Simulation summary

1. (2×1)-reconstructed Si(100) carrying one H on every dimer atom, etch step H2O2(g) → H2O (near the surface, with no covalent bond to it) + O (on the site's own Ge and its neighbour Si), with the surface's Ge-Si (the named bond) parted (the first reaction of H2O2 near the Ge-Si dimer bond of (*Si)2(*SiH)GeH; Ge in place of the reacting Si atom), surface area of 1.18 nm² per cell: r²SCAN+rVV10 (remark: this method missed its lab check on barriers; another bond may react more easily) ΔE‡ relative to the adsorbed state 0.73 eV, transition-state energy relative to the separated reactants 0.49 eV, reverse barrier 5.18 eV, overall activation energy, taken as the largest climb from any state to a later one 0.73 eV